| Crystal | Symmetry | Method | Atomic volume [Å³/atom] |
|---|---|---|---|
| monoclinic Bi3SbSe4Cl4 | Cm, #8 | rVV10 | 30.1 |